DFT results

D0a TaNi<sub>3</sub>, biaxially strained by -0.5% in the (001) plane / DFT (r2SCAN) / longest Ta bond length in the first coordination shell: 2.620 Å / out-of-plane strain normal to (001): 0.453 %
tetragonal Pd<sub>8</sub>SeS (space group P-4), -0.8% uniaxial strain parallel to [100] / SevenNet-l3i5 (machine-learned potential) / strain energy: 0.323 meV per atom / applied uniaxial stress (σ > 0 for tension): -0.820 GPa
Sr3SnH2 (space group Cmcm) / DFT (PBEsol) (remark: without LO-TO splitting) / highest Γ-point phonon frequency: 979 1/cm
monoclinic TiZr<sub>2</sub>Se<sub>3</sub>Te<sub>2</sub>S (space group Cm) / OFR2 / theoretical band gap: 0.00 eV